Computed values

ordered Ba2NBr0.2Cl0.8 in R-3m, no. 166 by r²SCAN+rVV10 -> volume 28 Å³ per atom
RbCr5Te8 in C2/m, no. 12 by r2SCAN -> energy of formation -0.6 eV per atom
Rb2CuTi2F12 in C2/m by r²SCAN+U (remark: the magnetic order is undecided) -> net moment 0.1 μB per atom
LuOF in P21/m, no. 11 by HSE06 -> net moment 0.0 μB per atom
ordered W0.5Mo0.5N in P63/mmc, no. 194, spin polarization neglected by r2SCAN -> density 12.69 g/cm³, cohesive energy 6.24 eV/atom, states at Fermi level 0.31 per eV per atom
Cs2KNiF6 in I4/mmm, no. 139 by r²SCAN+U (remark: the magnetic order is undecided) -> largest atomic moment 0.91 μB, magnetisation 0.07 T, lead of parallel spins over the best other order 0.0 meV per magnetic atom
Cs2MnPdCl6 in P4/mmm, no. 123 by r²SCAN+U+rVV10 -> energy of formation -1.7 eV per atom
Y12Co7 in Im-3, no. 204 by r2SCAN -> net moment 0.1 μB per atom
Tl2SeO3 in P-3m1, no. 164 by r²SCAN+rVV10 -> volume 20 Å³ per atom
NaLi3SiS4 in Aea2, no. 41 by r²SCANh -> theoretical band gap 4.9 eV
K2As in Immm, no. 71 by HSE06 -> theoretical band gap 0.2 eV
olivine-type CaFeSiO4 by r²SCAN+U -> density 3.57 g/cm³ [observed: density 3.564 g/cm³ (kirschsteinite, 298 K)]
FeOF in P4/mbm, no. 127 by r²SCAN+U -> net moment 0.0 μB per atom
RbAgMn3Se4 in Cmm2, no. 35 by r²SCAN+rVV10 -> net moment 0.0 μB per atom
KCuCoF6 in P4/nmm, no. 129 by r²SCAN+U -> net moment 0.0 μB per atom
SrY2S4 in Cmcm, no. 63 by HSE06 -> theoretical least direct gap 2.62 eV [observed: SrY2S4 (orthorhombic, Pnma): band gap 3.1 eV]
TlLaSe2 in R-3m by DD-r²SCANH with spin-orbit coupling -> excess of the least direct gap over the band gap by DD-r2SCANH 0.50 eV
KZnBi in P63/mmc by PBE -> volume 35 Å³ per atom
Cs5GdS4 in P-421c by PBE -> largest atomic moment 6.91 μB, magnetisation 0.16 T, lead of parallel spins over the best other order 0.0 meV per magnetic atom
Rb2PdSe6 in P42/m, no. 84 by r²SCAN+rVV10 -> density 4.76 g/cm³, energy above competing phases 38 meV/atom, cohesive energy 3.09 eV/atom
PrPd2O4 in I41/a, no. 88 by PBE -> density 7.58 g/cm³, energy above competing phases -53 meV/atom
LaNi5Sb3 in Cmcm by r2SCAN -> energy of formation -0.4 eV per atom
Tl2BaSnS4 in Cc by r²SCAN+rVV10 -> bulk modulus 29 GPa
BaAg2 in P6/mmm, no. 191 by r2SCAN -> energy of formation -0.3 eV per atom
Fe6IrGe in R-3m by r2SCAN -> net moment 2.1 μB per atom
La3MnSb5 in P63/mcm, no. 193 by r²SCAN+rVV10 -> volume 28 Å³ per atom
BaBiO2Br in Cmmm, no. 65 by r²SCAN+rVV10 -> density 6.59 g/cm³, energy above competing phases 32 meV/atom, cohesive energy 4.55 eV/atom
Y2Mg7S10 in C2/m, no. 12 by HSE06 -> theoretical band gap 3.4 eV
K4CrSe2Cl3 in R-3m, no. 166, compare: mixture by PBE against the same mixture -> energy in PBE above the mixture of its competing phases 51 meV per atom
CsYbCl3 in Pm-3m, no. 221 by PBE -> net moment 0.0 μB per atom
Rb4Ra2SnAs4 in Cc, no. 9 by r²SCANh -> net moment 0.0 μB per atom
Ba2CdAs2 in Ibam, no. 72 by HSE06 -> theoretical band gap 1.2 eV